tetragonal InAl2P3 (space group No. 119) (at 4 GPa) was studied in DD-RSH-CAM, where its calculated band gap equals 2.22 eV.

triclinic AgTlSnCl3F3 (space group No. 1) was studied in PBEsol, where its volume equals 24.2 Å³/atom.

tetragonal AgAlTe2 (space group No. 115) was studied in PBEsol (remark: doubtful), where its static dielectric constant equals 11.4.

Mg2CuInS4 (space group I-42m) was studied in PET-MAD-S 1.6 (machine-learned potential), where its lowest optical phonon at the zone centre (negative if imaginary) equals 84.08 cm⁻¹, its mean lattice thermal conductivity at 300 K equals 8.030 W/(m K), its lattice thermal conductivity across the c axis at 300 K equals 8.647 W/(m K), its lattice thermal conductivity along the c axis at 300 K equals 6.798 W/(m K) and its mean lattice thermal conductivity at 300 K with a single isotope of each element equals 8.098 W/(m K).

Within HSE12s+SOC, cubic Sc4NO3 (space group No. 221) is found to have a calculated band gap of 0.00 eV.

cubic TiCu2Al (space group No. 216) was studied in HSE06, where its lowest optical phonon at the zone centre (negative if imaginary) equals 164.6 cm⁻¹.

monoclinic MoVSi2 (space group No. 10) was studied in PET-OMAD-S (machine-learned potential), where its formation energy equals -0.25 eV/atom.

hexagonal BaCd5 (space group No. 191) was studied in PET-OMat-S (machine-learned potential), where its lowest optical phonon at the zone centre (negative if imaginary) equals 18.00 cm⁻¹.

cubic In3VSe4 (space group No. 217) was studied in r2SCAN+SOC, where its formation energy equals -0.54 eV/atom.

rhombohedral ZnSnO3 (space group No. 161) (on the lattice of CdSnO3) was studied in PBEsol, where its calculated band gap equals 0.64 eV. Experiment gives unstrained ZnSnO3 (R3c) a band gap of 3.4 eV.

Within LDA, TaCuAg (space group P4/nmm) is found to have a density of states within about 0.2 eV of the Fermi level of 0.447 states/eV per atom.

Within PBEsol, rhombohedral ordered Ge0.5Si0.5C (space group No. 160) (+1% uniaxial strain along [0001], other dimensions held) is found to have an energy relative to the unstrained cell of 1.593 meV/atom and a uniaxial stress, positive in tension of 4.470 GPa.